Simulation summary

CuSO4 (space group Cmcm) / DFT (PBEsol) / theoretical density: 4.033 g cm⁻³ / mean nearest-neighbour (NN) spacing: 1.561 Å / a-axis length: 5.215 Å / unit-cell parameter b: 7.786 Å / c-axis lattice parameter: 6.475 Å / average distance from S to its 4 nearest neighbors: 1.488 Å; vs experiment: CuSO4 (chalcocyanite, Pnma): density = 3.902 g/cm³ (synthetic, from X-ray cell)
TiSnSrBaO6 (space group F-43m, no. 216) / DFT (PBE) / theoretical density: 6.059 g cm⁻³ / mean nearest-neighbour (NN) spacing: 2.167 Å / a-axis length: 8.115 Å / average distance from Ba to its 12 nearest neighbors: 2.870 Å / average distance from Sr to its 12 nearest neighbors: 2.870 Å
SnCSi6 (space group Pm, no. 6) / DFT (PBEsol) / theoretical density: 3.383 g cm⁻³ / mean nearest-neighbour (NN) spacing: 2.160 Å / average distance from Sn to its 4 nearest neighbors: 2.583 Å / average distance from C to its 4 nearest neighbors: 1.986 Å
Zn2CdTe3 (space group P3m1, no. 156) / DFT (PBE) / theoretical density: 5.467 g cm⁻³ / mean nearest-neighbour (NN) spacing: 2.704 Å / a-axis length: 4.466 Å / c-axis lattice parameter: 11.01 Å / average distance from Te to its 4 nearest neighbors: 2.743 Å